First-principles data

IrFeHfSc [F-43m] by r2SCAN -> reflectance at 450 nm 48 %, reflectance at 550 nm 47 %, reflectance at 633 nm 46 %, reflectance at 650 nm 46 %
ZnCu<sub>6</sub>Ni<sub>5</sub> [Cmmm] by r2SCAN -> reflectance at 450 nm 56 %, reflectance at 550 nm 61 %, reflectance at 633 nm 64 %, reflectance at 650 nm 65 %
Mo<sub>6</sub>W<sub>5</sub>Zr [Immm] by r2SCAN -> reflectance at 450 nm 56 %, reflectance at 550 nm 55 %, reflectance at 633 nm 58 %, reflectance at 650 nm 59 %
Nb<sub>3</sub>Hf [Immm] by r2SCAN -> reflectance at 450 nm 51 %, reflectance at 550 nm 51 %, reflectance at 633 nm 62 %, reflectance at 650 nm 66 %
InZnHf<sub>2</sub> [I4/mmm] by r2SCAN -> reflectance at 450 nm 44 %, reflectance at 550 nm 46 %, reflectance at 633 nm 50 %, reflectance at 650 nm 50 %
Al<sub>2</sub>Pt<sub>8</sub>Pd [C2/m] by r2SCAN -> reflectance at 450 nm 61 %, reflectance at 550 nm 66 %, reflectance at 633 nm 69 %, reflectance at 650 nm 69 %
Hg<sub>2</sub>KRbAs<sub>2</sub> [P-3m1] by r2SCAN+rVV10 -> reflectance at 450 nm 38 %, reflectance at 550 nm 32 %, reflectance at 633 nm 28 %, reflectance at 650 nm 28 %
BiAu<sub>5</sub>Ba<sub>6</sub> [Immm] by r2SCAN -> reflectance at 450 nm 33 %, reflectance at 550 nm 45 %, reflectance at 633 nm 47 %, reflectance at 650 nm 48 %